{"formula": "Cd2 Se1 Te1", "sg": "Pmm2", "case": "neutral V_Cd (site 3 of 6), 24-atom simulation cell", "xc": "r2SCAN", "remark": "doubtful: the cell, or its vacuum, may be too small for this result", "mean outward relaxation of the nearest neighbours around the defect [Å]": -0.424, "greatest distance moved by any host atom [Å]": 1.193}
{"formula": "Al3 Ga3 P1 Sb5", "sg": "Pmm2", "case": "neutral Al_Ga (site 2 of 3), 24-atom simulation cell", "xc": "r2SCAN", "mean outward relaxation of the nearest neighbours around the defect [Å]": -0.001, "greatest distance moved by any host atom [Å]": 0.018}
{"formula": "As1 Br6 Fr2 Na1", "sg": "Fm-3m", "case": "neutral V_Fr, 40-atom simulation cell", "xc": "r2SCAN", "mean outward relaxation of the nearest neighbours around the defect [Å]": 0.056, "greatest distance moved by any host atom [Å]": 0.083}
{"formula": "Al5 Co1 Y1", "sg": "P4/mmm", "case": "neutral V_Y, 28-atom simulation cell", "xc": "r2SCAN", "mean outward relaxation of the nearest neighbours around the defect [Å]": -0.105, "greatest distance moved by any host atom [Å]": 0.138}
{"formula": "Ag6 Cu1", "sg": "R-3m", "case": "neutral V_Ag (site 3 of 3), 28-atom simulation cell", "xc": "r2SCAN", "mean outward relaxation of the nearest neighbours around the defect [Å]": -0.020, "greatest distance moved by any host atom [Å]": 0.046}
{"formula": "Mg3Sc6O", "sg": "R-3m", "case": "neutral Sc vacancy (site 2 of 2), 40-atom cell", "xc": "r2SCAN", "mean outward relaxation of the nearest neighbours around the defect [Å]": 0.097, "greatest distance moved by any host atom [Å]": 0.260}
{"formula": "Mg1 S2 Zn1", "sg": "I-42d", "case": "neutral V_Zn, 32-atom simulation cell", "xc": "r2SCAN", "mean outward relaxation of the nearest neighbours around the defect [Å]": 0.167, "greatest distance moved by any host atom [Å]": 0.172}
{"formula": "Al1 Cr3 Nb2", "sg": "R-3m", "case": "neutral Nb_Cr, 24-atom simulation cell", "xc": "r2SCAN", "mean outward relaxation of the nearest neighbours around the defect [Å]": 0.073, "greatest distance moved by any host atom [Å]": 0.083}
{"formula": "K3 Nb1 O9 Ta2", "sg": "Cmmm", "case": "neutral V_Ta, 30-atom simulation cell", "xc": "r2SCAN", "mean outward relaxation of the nearest neighbours around the defect [Å]": 0.104, "greatest distance moved by any host atom [Å]": 0.194}
{"formula": "Hg1 In2 S4", "sg": "I41/amd", "case": "neutral V_In, 28-atom simulation cell", "xc": "r2SCAN", "mean outward relaxation of the nearest neighbours around the defect [Å]": -0.009, "greatest distance moved by any host atom [Å]": 0.143}
{"formula": "Hf2Cu3Ga", "sg": "Fmmm", "case": "neutral Ga-on-Hf antisite (next to 10 Cu, 2 Ga and 2 Hf), 36-atom cell", "xc": "r2SCAN", "mean outward relaxation of the nearest neighbours around the defect [Å]": -0.013, "greatest distance moved by any host atom [Å]": 0.092}
{"formula": "Mg1 Pd1 Pt6", "sg": "Fm-3m", "case": "neutral V_Pt, 32-atom simulation cell", "xc": "r2SCAN", "mean outward relaxation of the nearest neighbours around the defect [Å]": -0.048, "greatest distance moved by any host atom [Å]": 0.115}